Computed values

We ran PET-OMat-S (machine-learned potential) on Sr₄AgAu₂Bi [R-3m] (remark: without LO-TO splitting) and found that its highest zone-center phonon is 121 cm-1.